Calculated properties

| Crystal | Symmetry | System | Method | Remark | Apparent Hall density at T = 295 K based on the magnitude of the average RH [×10²² cm⁻³] | Hall mobility per nanometre of carrier mean free path (T = 295 K) [cm²/Vs] |
|---|---|---|---|---|---|---|
| AgLi2Ge | R-3m, No. 166 | r2SCAN structure | HSE06 + Boltzmann transport with a constant mean free path | the same calculation in r2SCAN missed its lab check; so anisotropic that a polycrystal's value can lie far from the mean | 1.54 | 1.75 |
| SrNi4Sn2 | I4/mcm | r2SCAN structure | PBEsol + Boltzmann transport with a constant mean free path | the same calculation in r2SCAN missed its lab check | 6.96 | 0.602 |
| PbTi2C | P6_3/mmc, No. 194 | r2SCAN structure | PBEsol + Boltzmann transport with a constant mean free path | the same calculation in r2SCAN missed its lab check; so anisotropic that a polycrystal's value can lie far from the mean | 2.36 | 2.06 |
| Pb4Pt | P4/nbm, No. 125 | r2SCAN structure | HSE06 + Boltzmann transport with a constant mean free path | the same calculation in r2SCAN missed its lab check; the mean Hall coefficient's sign depends on the scattering that is assumed | 1.94 | 2.10 |
| Al2RhLi | Fm-3m, No. 225 | r2SCAN structure | HSE06 + Boltzmann transport with a constant mean free path | the same calculation in r2SCAN missed its lab check | 10.3 | 0.727 |
| Ga9Rh2 | Pc, No. 7 | r2SCAN structure, axes b < a < c | LAK + Boltzmann transport with a constant mean free path | the same calculation in r2SCAN missed its lab check | 3.42 | 0.580 |
| D011 NiAl3 | - | r2SCAN structure, axes c < a < b | r2SCAN + Boltzmann transport with a constant mean free path | this method missed its lab check | 1.57 | 2.61 |
| MoHfGe | Pnma, No. 62 | r2SCAN structure, axes b < a < c | r2SCAN+SOC + Boltzmann transport with a constant mean free path | the same calculation in r2SCAN missed its lab check | 4.87 | 0.510 |
| Ga3Re | P4_2/mnm, No. 136 | r2SCAN structure | PBEsol + Boltzmann transport with a constant mean free path | the same calculation in r2SCAN missed its lab check | 1.82 | 1.10 |
| La2NiGa10 | I4/mmm | r2SCAN structure | r2SCAN + Boltzmann transport with a constant mean free path | this method missed its lab check; the bands' parts of the mean Hall coefficient nearly cancel, so unequal scattering could change even its sign; so anisotropic that a polycrystal's value can lie far from the mean | 0.597 | 3.62 |
| PtLuAs | P6_3/mmc, No. 194 | r2SCAN structure | HSE06 + Boltzmann transport with a constant mean free path | the same calculation in r2SCAN missed its lab check; so anisotropic that a polycrystal's value can lie far from the mean | 1.61 | 1.31 |
| PtBaAs2 | Cmcm, No. 63 | r2SCAN structure, axes c < a < b | r2SCAN+SOC + Boltzmann transport with a constant mean free path | the same calculation in r2SCAN missed its lab check; so anisotropic that a polycrystal's value can lie far from the mean | 3.76 | 0.687 |
| In2Au2Ba | Pnma, No. 62 | r2SCAN structure, axes b < a < c | r2SCAN+SOC + Boltzmann transport with a constant mean free path | the same calculation in r2SCAN missed its lab check; so anisotropic that a polycrystal's value can lie far from the mean | 2.26 | 1.23 |
| Ag2BaGe2 | I4/mmm, No. 139 | r2SCAN structure | r2SCAN+SOC + Boltzmann transport with a constant mean free path | the same calculation in r2SCAN missed its lab check | 19.2 | 0.212 |
| Cu2LiGe | Fm-3m, No. 225 | r2SCAN structure | r2SCAN + Boltzmann transport with a constant mean free path | this method missed its lab check | 3.92 | 1.70 |
| CdPdLa | P-62m, No. 189 | r2SCAN structure | HSE06 + Boltzmann transport with a constant mean free path | the same calculation in r2SCAN missed its lab check | 4.66 | 0.720 |